Calculated properties

With DFT (LDA), we obtain for SrCaMgS3 (space group C2/c) a volume of 22 Å^3/atom.